Relaxed structures from a DFT study of Ga on Si's site at the threading edge (a-type) dislocation in SiC (P63mc)

They can include metastable forms and reference structures, such as a clean host or a free molecule. Learned potentials proposed many of the starting structures, and made any amorphous part.

The defect in the perfect supercell (C240GaSi239, net moment 1 μB), relaxed in r2SCAN:
480
Lattice="15.3883 -15.992 0 15.3883 15.992 0 0 0 10.0766" pbc="T T T"
Si 15.392 -15.985 0.017
Si 16.927 -13.334 0.016
Si 12.309 -10.663 -0.001
Si 3.074 0.007 0.017
Si 24.62 5.33 -0.001
Si 13.85 7.998 -0.001
Si 16.927 7.999 -0.001
Si 20.005 7.998 -0.001
Si 12.31 10.662 -0.001
Si 15.389 10.665 -0.001
Si 18.466 10.665 -0.001
C 13.848 -13.328 1.887
C 16.927 -13.316 1.904
C 12.309 -10.662 1.888
C 15.386 -10.659 1.884
C 18.469 -10.659 1.884
C 7.694 -7.997 1.887
C 10.771 -7.997 1.887
C 13.848 -7.996 1.887
C 16.927 -7.996 1.886
C 20.006 -7.996 1.887
C 6.157 -5.332 1.887
C 9.234 -5.331 1.887
C 12.311 -5.331 1.887
C 15.389 -5.331 1.887
C 18.466 -5.331 1.887
C 21.544 -5.331 1.887
C 24.62 -5.331 1.887
C 4.62 -2.668 1.885
C 7.697 -2.666 1.886
C 10.774 -2.666 1.887
C 13.851 -2.666 1.887
C 16.927 -2.666 1.887
C 20.004 -2.666 1.887
C 23.081 -2.666 1.887
C 26.157 -2.666 1.887
C 3.09 -0.006 1.905
C 6.162 -0.001 1.885
C 9.238 0 1.887
C 12.313 0 1.887
C 15.389 0 1.887
C 18.465 0 1.887
C 21.541 0 1.887
C 24.617 0 1.887
C 27.692 0 1.885
C 30.765 -0.006 1.905
C 4.618 2.664 1.887
C 7.697 2.665 1.887
C 10.774 2.665 1.887
C 13.851 2.666 1.887
C 16.927 2.666 1.887
C 20.004 2.666 1.887
C 23.08 2.665 1.887
C 26.158 2.665 1.888
C 6.157 5.33 1.887
C 9.234 5.33 1.887
C 12.312 5.331 1.887
C 15.389 5.332 1.887
C 18.466 5.332 1.887
C 21.543 5.331 1.887
C 24.62 5.33 1.888
C 7.695 7.995 1.887
C 10.772 7.995 1.887
C 13.85 7.997 1.887
C 16.927 7.997 1.888
C 20.005 7.997 1.888
C 12.309 10.66 1.887
C 15.388 10.663 1.888
C 18.466 10.663 1.888
C 13.846 13.324 1.885
C 16.927 13.329 1.888
Si 15.387 -14.216 2.527
Si 13.849 -11.552 2.518
Si 16.927 -11.543 2.52
Si 9.233 -8.885 2.518
Si 12.31 -8.885 2.518
Si 15.387 -8.884 2.517
Si 18.467 -8.885 2.517
Si 21.544 -8.886 2.518
Si 7.695 -6.219 2.518
Si 10.772 -6.22 2.518
Si 13.849 -6.219 2.518
Si 16.927 -6.22 2.518
Si 20.005 -6.219 2.518
Si 23.082 -6.22 2.518
Si 6.157 -3.554 2.518
Si 9.235 -3.554 2.518
Si 12.312 -3.554 2.518
Si 15.389 -3.554 2.518
Si 18.466 -3.554 2.518
Si 21.543 -3.554 2.518
Si 24.62 -3.554 2.518
Si 1.539 -0.885 2.528
Si 4.626 -0.891 2.521
Si 7.698 -0.888 2.517
Si 10.775 -0.888 2.518
Si 13.851 -0.889 2.518
Si 16.927 -0.889 2.518
Si 20.003 -0.888 2.518
Si 23.08 -0.888 2.518
Si 26.156 -0.888 2.518
Si 29.228 -0.891 2.522
Si 3.079 1.776 2.527
Si 6.157 1.776 2.518
Si 9.235 1.777 2.518
Si 12.312 1.777 2.518
Si 15.389 1.777 2.518
Si 18.466 1.777 2.518
Si 21.542 1.777 2.518
Si 24.619 1.777 2.519
Si 27.698 1.776 2.519
Si 4.617 4.44 2.518
Si 7.695 4.441 2.518
Si 10.773 4.442 2.518
Si 13.85 4.443 2.518
Si 16.927 4.443 2.518
Si 20.004 4.443 2.518
Si 23.081 4.442 2.519
Si 26.159 4.441 2.519
Si 9.234 7.107 2.518
Si 12.311 7.108 2.518
Si 15.389 7.109 2.518
Si 18.466 7.109 2.518
Si 21.543 7.108 2.518
Si 10.771 9.773 2.518
Si 13.85 9.775 2.519
Si 16.927 9.776 2.519
Si 20.005 9.775 2.519
Si 12.309 12.438 2.518
Si 15.388 12.442 2.519
Si 18.467 12.442 2.519
C 15.386 -14.214 4.417
C 13.848 -11.55 4.413
C 16.927 -11.532 4.403
C 9.233 -8.885 4.413
C 12.31 -8.885 4.413
C 15.387 -8.881 4.412
C 18.468 -8.881 4.412
C 21.545 -8.885 4.413
C 7.696 -6.221 4.413
C 10.773 -6.22 4.413
C 13.85 -6.219 4.412
C 16.927 -6.219 4.412
C 20.005 -6.219 4.412
C 23.082 -6.22 4.413
C 6.161 -3.557 4.412
C 9.237 -3.555 4.412
C 12.313 -3.555 4.412
C 15.389 -3.555 4.412
C 18.466 -3.555 4.412
C 21.542 -3.555 4.412
C 24.618 -3.555 4.412
C 1.539 -0.887 4.419
C 4.634 -0.896 4.403
C 7.703 -0.89 4.411
C 10.777 -0.89 4.412
C 13.852 -0.889 4.412
C 16.927 -0.889 4.412
C 20.003 -0.889 4.413
C 23.078 -0.889 4.412
C 26.152 -0.89 4.412
C 29.221 -0.896 4.403
C 3.08 1.778 4.417
C 6.159 1.775 4.413
C 9.236 1.776 4.413
C 12.313 1.776 4.413
C 15.389 1.776 4.413
C 18.465 1.776 4.413
C 21.542 1.776 4.413
C 24.618 1.776 4.413
C 27.696 1.776 4.413
C 4.618 4.442 4.413
C 7.696 4.441 4.413
C 10.774 4.442 4.413
C 13.851 4.442 4.413
C 16.927 4.442 4.413
C 20.004 4.442 4.413
C 23.081 4.442 4.413
C 26.159 4.441 4.413
C 9.234 7.106 4.413
C 12.311 7.107 4.413
C 15.389 7.108 4.413
C 18.466 7.108 4.413
C 21.543 7.108 4.413
C 10.77 9.771 4.413
C 13.849 9.773 4.413
C 16.927 9.774 4.413
C 20.006 9.773 4.413
C 12.306 12.435 4.412
C 15.387 12.44 4.414
C 18.468 12.44 4.414
Si 13.85 -13.331 5.041
Si 16.927 -13.318 5.038
Si 12.31 -10.664 5.038
Si 15.387 -10.661 5.038
Si 18.468 -10.661 5.038
Si 7.694 -7.997 5.037
Si 10.771 -7.997 5.037
Si 13.848 -7.996 5.037
Si 16.927 -7.998 5.037
Si 20.007 -7.997 5.037
Si 6.157 -5.332 5.037
Si 9.234 -5.332 5.037
Si 12.311 -5.331 5.037
Si 15.388 -5.332 5.037
Si 18.466 -5.332 5.037
Si 21.544 -5.331 5.037
Si 24.621 -5.332 5.037
Si 4.621 -2.666 5.038
Si 7.697 -2.667 5.036
Si 10.774 -2.666 5.036
Si 13.851 -2.666 5.037
Si 16.927 -2.666 5.037
Si 20.004 -2.666 5.037
Si 23.081 -2.666 5.037
Si 26.157 -2.666 5.036
Si 3.092 -0.009 5.042
Si 6.162 -0.004 5.039
Si 9.238 -0.001 5.037
Si 12.314 -0.001 5.037
Si 15.389 0 5.037
Si 18.465 0 5.037
Si 21.541 0 5.037
Si 24.617 -0.001 5.037
Si 27.693 -0.004 5.039
Si 30.762 -0.009 5.042
Si 4.616 2.661 5.041
Si 7.696 2.663 5.037
Si 10.774 2.665 5.037
Si 13.851 2.665 5.037
Si 16.927 2.666 5.037
Si 20.004 2.665 5.037
Si 23.081 2.665 5.037
Si 26.159 2.663 5.038
Si 6.156 5.328 5.037
Si 9.234 5.329 5.037
Si 12.312 5.331 5.037
Si 15.389 5.331 5.037
Si 18.466 5.332 5.037
Si 21.543 5.331 5.037
Si 24.62 5.329 5.037
Si 7.695 7.994 5.037
Si 10.772 7.995 5.037
Si 13.85 7.997 5.037
Si 16.927 7.998 5.037
Si 20.005 7.997 5.037
Si 12.309 10.66 5.037
Si 15.388 10.664 5.037
Si 18.466 10.664 5.037
Si 13.845 13.326 5.038
Si 16.927 13.332 5.041
C 13.845 -13.327 6.928
C 16.927 -13.215 6.885
C 12.307 -10.661 6.926
C 15.379 -10.645 6.926
C 18.475 -10.645 6.926
C 7.695 -7.997 6.925
C 10.771 -7.997 6.926
C 13.847 -7.991 6.925
C 16.927 -7.993 6.925
C 20.008 -7.992 6.925
C 6.16 -5.335 6.925
C 9.235 -5.332 6.925
C 12.311 -5.33 6.925
C 15.389 -5.331 6.925
C 18.466 -5.331 6.925
C 21.544 -5.33 6.925
C 24.619 -5.332 6.925
C 4.629 -2.679 6.926
C 7.702 -2.668 6.925
C 10.776 -2.666 6.925
C 13.851 -2.666 6.925
C 16.927 -2.666 6.925
C 20.003 -2.666 6.925
C 23.079 -2.666 6.925
C 26.153 -2.668 6.925
C 3.171 -0.044 6.89
C 6.183 -0.001 6.926
C 9.245 0 6.925
C 12.316 0 6.925
C 15.39 0 6.925
C 18.465 0 6.925
C 21.538 0 6.925
C 24.609 0 6.925
C 27.672 -0.001 6.926
C 30.683 -0.044 6.889
C 4.621 2.664 6.927
C 7.7 2.665 6.926
C 10.776 2.666 6.926
C 13.851 2.666 6.925
C 16.927 2.666 6.926
C 20.003 2.666 6.926
C 23.079 2.666 6.926
C 26.155 2.666 6.926
C 6.159 5.331 6.926
C 9.236 5.33 6.925
C 12.312 5.331 6.926
C 15.389 5.331 6.926
C 18.465 5.331 6.926
C 21.542 5.331 6.926
C 24.619 5.331 6.926
C 7.695 7.995 6.926
C 10.772 7.994 6.925
C 13.85 7.996 6.926
C 16.927 7.997 6.926
C 20.005 7.996 6.926
C 12.307 10.657 6.925
C 15.388 10.662 6.926
C 18.467 10.662 6.926
C 13.837 13.313 6.926
C 16.927 13.332 6.928
Si 12.309 -12.442 7.558
Si 15.388 -12.435 7.556
Si 18.466 -12.435 7.556
Si 10.769 -9.774 7.557
Si 13.843 -9.769 7.558
Si 16.927 -9.774 7.557
Si 20.012 -9.77 7.558
Si 9.233 -7.109 7.557
Si 12.308 -7.106 7.557
Si 15.387 -7.108 7.557
Si 18.467 -7.108 7.557
Si 21.547 -7.107 7.557
Si 4.621 -4.447 7.557
Si 7.696 -4.444 7.556
Si 10.772 -4.442 7.556
Si 13.85 -4.442 7.557
Si 16.927 -4.443 7.557
Si 20.005 -4.442 7.557
Si 23.082 -4.442 7.557
Si 26.159 -4.444 7.556
Si 3.09 -1.775 7.554
Si 6.162 -1.778 7.555
Si 9.237 -1.777 7.556
Si 12.313 -1.777 7.556
Si 15.389 -1.777 7.556
Si 18.465 -1.777 7.557
Si 21.542 -1.777 7.557
Si 24.617 -1.777 7.556
Si 27.693 -1.778 7.556
Ga 1.539 0.874 7.569
Si 4.63 0.873 7.552
Si 7.707 0.887 7.556
Si 10.778 0.888 7.556
Si 13.852 0.889 7.556
Si 16.927 0.889 7.557
Si 20.002 0.889 7.557
Si 23.076 0.888 7.557
Si 26.148 0.887 7.557
Si 29.225 0.873 7.552
Si 6.157 3.55 7.558
Si 9.236 3.553 7.557
Si 12.313 3.554 7.557
Si 15.389 3.555 7.557
Si 18.465 3.555 7.557
Si 21.542 3.554 7.557
Si 24.619 3.553 7.557
Si 7.697 6.217 7.557
Si 10.773 6.218 7.557
Si 13.851 6.22 7.557
Si 16.927 6.22 7.557
Si 20.004 6.22 7.557
Si 23.081 6.218 7.557
Si 9.234 8.883 7.557
Si 12.31 8.882 7.557
Si 15.389 8.886 7.557
Si 18.466 8.886 7.557
Si 21.544 8.882 7.557
Si 13.846 11.545 7.557
Si 16.927 11.555 7.558
Si 15.376 14.217 7.554
C 12.308 -12.439 9.452
C 15.388 -12.44 9.452
C 18.466 -12.44 9.452
C 10.77 -9.773 9.451
C 13.847 -9.772 9.451
C 16.927 -9.774 9.451
C 20.008 -9.773 9.451
C 9.233 -7.108 9.451
C 12.31 -7.107 9.451
C 15.388 -7.108 9.451
C 18.466 -7.108 9.451
C 21.545 -7.107 9.451
C 4.618 -4.443 9.451
C 7.696 -4.443 9.451
C 10.773 -4.442 9.451
C 13.85 -4.443 9.451
C 16.927 -4.443 9.451
C 20.005 -4.443 9.451
C 23.082 -4.442 9.451
C 26.159 -4.443 9.451
C 3.08 -1.775 9.451
C 6.159 -1.777 9.45
C 9.236 -1.777 9.451
C 12.313 -1.777 9.451
C 15.389 -1.777 9.451
C 18.465 -1.777 9.451
C 21.542 -1.777 9.451
C 24.619 -1.777 9.451
C 27.696 -1.777 9.45
C 4.62 0.886 9.451
C 7.7 0.889 9.451
C 10.776 0.889 9.451
C 13.852 0.889 9.451
C 16.927 0.889 9.451
C 20.003 0.889 9.451
C 23.079 0.889 9.451
C 26.154 0.889 9.451
C 29.235 0.886 9.451
C 6.158 3.553 9.452
C 9.236 3.554 9.451
C 12.313 3.555 9.451
C 15.389 3.555 9.451
C 18.465 3.555 9.451
C 21.542 3.555 9.451
C 24.619 3.554 9.451
C 7.696 6.219 9.451
C 10.773 6.219 9.451
C 13.85 6.22 9.451
C 16.927 6.221 9.451
C 20.004 6.22 9.451
C 23.081 6.219 9.451
C 9.233 8.884 9.451
C 12.31 8.884 9.451
C 15.389 8.886 9.451
C 18.466 8.886 9.451
C 21.544 8.884 9.451
C 13.848 11.549 9.451
C 16.927 11.552 9.452
C 15.386 14.218 9.451
C 1.539 0.886 9.557
Si 13.85 -13.33 10.073
Si 15.387 -10.665 10.073
Si 18.467 -10.665 10.073
Si 7.694 -7.996 10.075
Si 10.771 -7.997 10.075
Si 13.849 -7.997 10.075
Si 16.927 -7.998 10.074
Si 20.006 -7.997 10.075
Si 6.156 -5.33 10.075
Si 9.234 -5.33 10.075
Si 12.311 -5.331 10.075
Si 15.388 -5.331 10.075
Si 18.466 -5.331 10.075
Si 21.544 -5.331 10.075
Si 24.621 -5.33 10.075
Si 4.617 -2.662 10.074
Si 7.696 -2.664 10.074
Si 10.773 -2.665 10.075
Si 13.851 -2.665 10.075
Si 16.927 -2.665 10.075
Si 20.004 -2.665 10.075
Si 23.081 -2.665 10.075
Si 26.159 -2.664 10.075
Si 6.157 0.002 10.073
Si 9.236 0.001 10.075
Si 12.313 0.001 10.075
Si 15.389 0.001 10.075
Si 18.465 0.001 10.075
Si 21.541 0.001 10.075
Si 24.618 0.001 10.075
Si 27.697 0.002 10.074
Si 4.616 2.662 10.073
Si 7.696 2.665 10.075
Si 10.774 2.666 10.075
Si 13.851 2.666 10.075
Si 16.927 2.666 10.075
Si 20.004 2.666 10.075
Si 23.08 2.666 10.075
Si 26.158 2.665 10.075
Si 6.157 5.329 10.075
Si 9.235 5.33 10.075
Si 12.312 5.332 10.075
Si 15.389 5.332 10.075
Si 18.466 5.332 10.075
Si 21.543 5.332 10.075
Si 7.695 7.995 10.075
Si 10.772 7.996 10.075
Si 13.85 13.33 10.074
Si 16.927 13.335 10.075

The defect in the perfect supercell (C240GaSi239, net moment 1 μB), relaxed in r2SCAN:
480
Lattice="15.3883 -15.992 0 15.3883 15.992 0 0 0 10.0766" pbc="T T T"
Ga 15.388 -15.975 0.017
Si 12.306 -10.656 0
Si 18.47 -10.656 -0.001
Si 13.849 7.998 -0.001
Si 16.928 7.998 -0.001
Si 12.303 10.659 0
Si 15.388 10.665 0
Si 18.473 10.659 0
C 13.849 -13.33 1.888
C 16.927 -13.329 1.888
C 12.309 -10.661 1.887
C 15.388 -10.664 1.886
C 18.468 -10.661 1.887
C 7.694 -7.996 1.887
C 10.772 -7.996 1.887
C 13.85 -7.997 1.887
C 16.927 -7.997 1.887
C 20.005 -7.996 1.887
C 6.157 -5.331 1.887
C 9.234 -5.331 1.887
C 12.312 -5.332 1.887
C 15.388 -5.332 1.887
C 18.465 -5.332 1.887
C 21.542 -5.331 1.887
C 24.619 -5.331 1.887
C 4.62 -2.665 1.885
C 7.697 -2.666 1.886
C 10.774 -2.666 1.887
C 13.85 -2.666 1.887
C 16.926 -2.666 1.887
C 20.003 -2.666 1.887
C 23.079 -2.666 1.887
C 26.157 -2.665 1.885
C 3.081 0 1.887
C 6.162 -0.001 1.887
C 9.237 0 1.887
C 12.313 0 1.887
C 15.388 0 1.887
C 18.464 0 1.887
C 21.54 0 1.887
C 24.615 -0.001 1.887
C 27.696 0 1.888
C 4.62 2.665 1.887
C 7.697 2.665 1.887
C 10.774 2.666 1.887
C 13.85 2.666 1.887
C 16.926 2.666 1.887
C 20.003 2.666 1.887
C 23.079 2.665 1.887
C 26.157 2.665 1.888
C 6.157 5.331 1.887
C 9.234 5.331 1.887
C 12.311 5.331 1.887
C 15.388 5.332 1.887
C 18.465 5.331 1.887
C 21.543 5.331 1.887
C 24.62 5.331 1.887
C 7.694 7.996 1.887
C 10.771 7.996 1.887
C 13.849 7.997 1.887
C 16.927 7.997 1.887
C 20.006 7.996 1.887
C 12.308 10.661 1.887
C 15.388 10.663 1.888
C 18.469 10.661 1.887
C 13.848 13.329 1.889
C 16.929 13.329 1.889
C 0 -0.003 1.999
Si 15.388 -14.221 2.537
Si 13.849 -11.553 2.517
Si 16.928 -11.553 2.517
Si 9.233 -8.885 2.518
Si 12.31 -8.885 2.519
Si 15.388 -8.887 2.518
Si 18.466 -8.885 2.519
Si 21.544 -8.885 2.518
Si 7.695 -6.219 2.518
Si 10.772 -6.219 2.518
Si 13.85 -6.22 2.518
Si 16.927 -6.22 2.518
Si 20.004 -6.219 2.518
Si 23.081 -6.219 2.518
Si 6.157 -3.553 2.517
Si 9.235 -3.554 2.518
Si 12.312 -3.554 2.518
Si 15.388 -3.555 2.518
Si 18.465 -3.554 2.518
Si 21.542 -3.554 2.518
Si 24.619 -3.553 2.518
Si 1.536 -0.881 2.536
Si 4.618 -0.886 2.516
Si 7.697 -0.888 2.518
Si 10.774 -0.889 2.518
Si 13.85 -0.889 2.518
Si 16.926 -0.889 2.518
Si 20.002 -0.889 2.518
Si 23.079 -0.888 2.519
Si 26.158 -0.886 2.516
Si 29.241 -0.881 2.536
Si 3.078 1.775 2.518
Si 6.157 1.776 2.518
Si 9.235 1.777 2.518
Si 12.312 1.777 2.518
Si 15.388 1.777 2.518
Si 18.465 1.777 2.518
Si 21.541 1.777 2.518
Si 24.619 1.776 2.518
Si 27.698 1.775 2.518
Si 4.618 4.441 2.518
Si 7.695 4.442 2.518
Si 10.773 4.442 2.518
Si 13.85 4.443 2.518
Si 16.927 4.443 2.518
Si 20.004 4.443 2.518
Si 23.081 4.442 2.518
Si 26.159 4.441 2.518
Si 9.233 7.108 2.518
Si 12.311 7.109 2.518
Si 15.388 7.109 2.518
Si 18.466 7.109 2.518
Si 21.544 7.108 2.518
Si 10.77 9.774 2.519
Si 13.849 9.776 2.518
Si 16.927 9.776 2.518
Si 20.006 9.774 2.519
Si 12.31 12.442 2.517
Si 15.388 12.444 2.518
Si 18.467 12.442 2.516
C 15.388 -14.204 4.43
C 13.848 -11.547 4.41
C 16.929 -11.547 4.41
C 9.233 -8.885 4.413
C 12.31 -8.884 4.413
C 15.388 -8.885 4.412
C 18.467 -8.884 4.413
C 21.544 -8.885 4.413
C 7.696 -6.22 4.412
C 10.773 -6.22 4.412
C 13.85 -6.22 4.412
C 16.927 -6.22 4.412
C 20.004 -6.22 4.412
C 23.081 -6.22 4.412
C 6.159 -3.555 4.412
C 9.236 -3.555 4.412
C 12.312 -3.555 4.412
C 15.388 -3.555 4.412
C 18.465 -3.555 4.412
C 21.541 -3.554 4.412
C 24.618 -3.555 4.412
C 1.55 -0.893 4.43
C 4.623 -0.89 4.409
C 7.699 -0.889 4.412
C 10.775 -0.889 4.412
C 13.85 -0.889 4.412
C 16.926 -0.889 4.412
C 20.002 -0.889 4.413
C 23.078 -0.889 4.413
C 26.153 -0.89 4.41
C 29.226 -0.893 4.43
C 3.079 1.777 4.413
C 6.158 1.776 4.413
C 9.235 1.776 4.412
C 12.312 1.777 4.412
C 15.388 1.777 4.412
C 18.465 1.777 4.413
C 21.541 1.777 4.413
C 24.619 1.777 4.413
C 27.697 1.777 4.414
C 4.618 4.442 4.413
C 7.695 4.442 4.413
C 10.773 4.442 4.412
C 13.85 4.442 4.413
C 16.927 4.443 4.413
C 20.004 4.442 4.413
C 23.081 4.442 4.413
C 26.159 4.442 4.413
C 9.233 7.107 4.413
C 12.31 7.108 4.413
C 15.388 7.108 4.413
C 18.466 7.108 4.413
C 21.544 7.107 4.413
C 10.77 9.772 4.413
C 13.849 9.774 4.413
C 16.928 9.774 4.413
C 20.007 9.772 4.412
C 12.306 12.436 4.41
C 15.388 12.441 4.413
C 18.471 12.436 4.41
Si 13.848 -13.325 5.04
Si 16.928 -13.325 5.04
Si 12.31 -10.663 5.037
Si 15.388 -10.664 5.037
Si 18.467 -10.663 5.037
Si 7.694 -7.996 5.037
Si 10.771 -7.997 5.037
Si 13.849 -7.998 5.037
Si 16.927 -7.998 5.037
Si 20.005 -7.997 5.037
Si 6.157 -5.331 5.036
Si 9.234 -5.331 5.036
Si 12.311 -5.332 5.037
Si 15.388 -5.332 5.037
Si 18.465 -5.332 5.037
Si 21.543 -5.331 5.037
Si 24.62 -5.331 5.036
Si 4.619 -2.665 5.035
Si 7.696 -2.666 5.036
Si 10.773 -2.666 5.036
Si 13.85 -2.666 5.036
Si 16.927 -2.666 5.037
Si 20.003 -2.666 5.037
Si 23.08 -2.666 5.036
Si 26.157 -2.665 5.035
Si 0 -0.001 5.043
Si 3.084 -0.004 5.039
Si 6.159 -0.001 5.036
Si 9.236 -0.001 5.036
Si 12.312 -0.001 5.036
Si 15.388 0 5.036
Si 18.464 0 5.037
Si 21.541 -0.001 5.037
Si 24.618 -0.001 5.036
Si 27.692 -0.004 5.04
Si 4.617 2.663 5.038
Si 7.695 2.664 5.037
Si 10.773 2.665 5.036
Si 13.85 2.666 5.036
Si 16.927 2.666 5.036
Si 20.003 2.665 5.037
Si 23.081 2.664 5.037
Si 26.16 2.663 5.038
Si 6.156 5.329 5.037
Si 9.233 5.33 5.036
Si 12.311 5.331 5.036
Si 15.388 5.332 5.036
Si 18.465 5.331 5.036
Si 21.543 5.33 5.037
Si 24.621 5.329 5.037
Si 7.694 7.995 5.037
Si 10.771 7.996 5.036
Si 13.849 7.998 5.036
Si 16.927 7.998 5.036
Si 20.005 7.996 5.036
Si 12.309 10.662 5.035
Si 15.388 10.665 5.036
Si 18.468 10.662 5.035
Si 13.844 13.326 5.038
Si 16.932 13.326 5.037
C 13.845 -13.32 6.921
C 16.931 -13.32 6.921
C 12.309 -10.66 6.925
C 15.388 -10.662 6.925
C 18.468 -10.66 6.925
C 7.694 -7.996 6.925
C 10.771 -7.996 6.925
C 13.85 -7.997 6.925
C 16.927 -7.997 6.925
C 20.005 -7.996 6.925
C 6.158 -5.331 6.925
C 9.235 -5.331 6.925
C 12.312 -5.332 6.925
C 15.388 -5.332 6.925
C 18.465 -5.332 6.925
C 21.542 -5.331 6.925
C 24.619 -5.331 6.925
C 4.621 -2.666 6.924
C 7.698 -2.666 6.924
C 10.774 -2.666 6.925
C 13.85 -2.666 6.925
C 16.926 -2.666 6.925
C 20.002 -2.666 6.925
C 23.079 -2.666 6.925
C 26.155 -2.666 6.924
C 0 0.002 6.936
C 3.09 -0.002 6.919
C 6.162 -0.001 6.924
C 9.237 0 6.925
C 12.313 0 6.925
C 15.388 0 6.925
C 18.464 0 6.925
C 21.539 0 6.925
C 24.614 -0.001 6.924
C 27.686 -0.002 6.919
C 4.62 2.665 6.926
C 7.697 2.665 6.925
C 10.774 2.665 6.925
C 13.85 2.666 6.925
C 16.926 2.666 6.925
C 20.003 2.665 6.925
C 23.079 2.665 6.926
C 26.157 2.665 6.927
C 6.157 5.331 6.925
C 9.234 5.331 6.925
C 12.311 5.331 6.925
C 15.388 5.331 6.925
C 18.465 5.331 6.925
C 21.543 5.331 6.925
C 24.62 5.331 6.926
C 7.694 7.996 6.925
C 10.771 7.996 6.925
C 13.849 7.997 6.925
C 16.927 7.997 6.925
C 20.006 7.996 6.925
C 12.308 10.66 6.924
C 15.388 10.662 6.926
C 18.469 10.66 6.924
C 13.842 13.321 6.919
C 16.935 13.321 6.918
Si 12.308 -12.439 7.561
Si 15.388 -12.445 7.558
Si 18.469 -12.439 7.56
Si 10.77 -9.773 7.557
Si 13.849 -9.776 7.557
Si 16.928 -9.776 7.557
Si 20.006 -9.773 7.557
Si 9.233 -7.108 7.556
Si 12.311 -7.109 7.556
Si 15.388 -7.109 7.556
Si 18.466 -7.109 7.556
Si 21.544 -7.108 7.556
Si 4.618 -4.442 7.556
Si 7.696 -4.442 7.556
Si 10.773 -4.443 7.556
Si 13.85 -4.443 7.556
Si 16.927 -4.443 7.556
Si 20.004 -4.443 7.556
Si 23.081 -4.442 7.556
Si 26.158 -4.442 7.556
Si 3.08 -1.777 7.555
Si 6.159 -1.777 7.556
Si 9.236 -1.777 7.556
Si 12.312 -1.777 7.556
Si 15.388 -1.777 7.556
Si 18.465 -1.777 7.556
Si 21.541 -1.777 7.556
Si 24.618 -1.777 7.556
Si 27.697 -1.777 7.555
Si 1.555 0.89 7.562
Si 4.623 0.886 7.56
Si 7.699 0.888 7.556
Si 10.775 0.888 7.556
Si 13.85 0.889 7.556
Si 16.926 0.889 7.556
Si 20.002 0.888 7.556
Si 23.078 0.888 7.557
Si 26.153 0.886 7.56
Si 29.221 0.89 7.562
Si 6.158 3.553 7.557
Si 9.235 3.553 7.556
Si 12.312 3.554 7.556
Si 15.388 3.554 7.556
Si 18.465 3.554 7.556
Si 21.542 3.553 7.556
Si 24.619 3.553 7.557
Si 7.695 6.219 7.556
Si 10.772 6.219 7.556
Si 13.85 6.22 7.556
Si 16.927 6.22 7.556
Si 20.004 6.219 7.556
Si 23.081 6.219 7.557
Si 9.232 8.884 7.556
Si 12.31 8.884 7.556
Si 15.388 8.886 7.556
Si 18.467 8.884 7.556
Si 21.544 8.884 7.556
Si 13.847 11.549 7.558
Si 16.929 11.549 7.558
Si 15.388 14.198 7.556
C 3.082 -1.775 9.448
C 6.161 -1.777 9.45
C 27.694 -1.775 9.449
C 1.633 0.934 9.414
C 29.143 0.934 9.414
C 15.388 14.105 9.409
C 12.299 -12.424 9.453
C 15.388 -12.442 9.451
C 18.477 -12.424 9.453
C 10.768 -9.768 9.451
C 13.849 -9.773 9.451
C 16.928 -9.773 9.451
C 20.009 -9.768 9.451
C 9.233 -7.106 9.451
C 12.311 -7.108 9.451
C 15.388 -7.108 9.451
C 18.466 -7.108 9.451
C 21.544 -7.106 9.451
C 4.62 -4.442 9.45
C 7.697 -4.442 9.45
C 10.773 -4.442 9.451
C 13.85 -4.442 9.451
C 16.927 -4.442 9.451
C 20.003 -4.442 9.451
C 23.08 -4.442 9.451
C 26.156 -4.442 9.45
C 9.237 -1.777 9.45
C 12.312 -1.777 9.451
C 15.388 -1.777 9.451
C 18.464 -1.777 9.451
C 21.54 -1.777 9.451
C 24.615 -1.777 9.45
C 4.644 0.888 9.453
C 7.706 0.889 9.45
C 10.777 0.889 9.451
C 13.851 0.889 9.451
C 16.926 0.889 9.451
C 20 0.889 9.451
C 23.07 0.889 9.451
C 26.132 0.888 9.453
C 6.162 3.556 9.451
C 9.237 3.555 9.451
C 12.312 3.555 9.451
C 15.388 3.555 9.451
C 18.464 3.555 9.451
C 21.54 3.555 9.451
C 24.615 3.556 9.451
C 7.696 6.22 9.451
C 10.772 6.219 9.451
C 13.85 6.22 9.451
C 16.927 6.22 9.451
C 20.004 6.219 9.451
C 23.081 6.22 9.451
C 9.232 8.885 9.451
C 12.308 8.881 9.45
C 15.388 8.884 9.451
C 18.469 8.881 9.45
C 21.545 8.885 9.451
C 13.84 11.536 9.451
C 16.937 11.535 9.451
Si 13.838 -13.327 10.072
Si 16.938 -13.328 10.072
Si 15.388 -10.666 10.074
Si 7.694 -7.995 10.075
Si 10.771 -7.994 10.075
Si 13.85 -7.997 10.075
Si 16.927 -7.997 10.075
Si 20.006 -7.994 10.075
Si 6.158 -5.329 10.075
Si 9.234 -5.33 10.075
Si 12.312 -5.331 10.075
Si 15.388 -5.331 10.075
Si 18.465 -5.331 10.075
Si 21.542 -5.33 10.075
Si 24.619 -5.329 10.075
Si 4.619 -2.662 10.074
Si 7.697 -2.665 10.074
Si 10.774 -2.665 10.074
Si 13.85 -2.665 10.075
Si 16.926 -2.665 10.075
Si 20.003 -2.665 10.075
Si 23.079 -2.665 10.075
Si 26.158 -2.662 10.074
Si 3.091 0.014 10.07
Si 6.169 0.001 10.075
Si 9.239 0 10.075
Si 12.313 0.001 10.075
Si 15.388 0.001 10.075
Si 18.463 0 10.075
Si 21.537 0 10.075
Si 24.608 0.001 10.075
Si 27.685 0.014 10.071
Si 4.622 2.666 10.075
Si 7.698 2.665 10.075
Si 10.774 2.666 10.075
Si 13.85 2.666 10.075
Si 16.926 2.666 10.075
Si 20.002 2.666 10.075
Si 23.078 2.665 10.075
Si 26.155 2.666 10.075
Si 6.157 5.332 10.075
Si 9.234 5.331 10.075
Si 12.311 5.332 10.075
Si 15.388 5.332 10.075
Si 18.465 5.332 10.075
Si 21.543 5.331 10.075
Si 24.619 5.332 10.075
Si 7.694 7.997 10.075
Si 10.769 7.996 10.075
Si 20.007 7.996 10.075
Si 13.847 13.326 10.075
Si 16.929 13.326 10.075
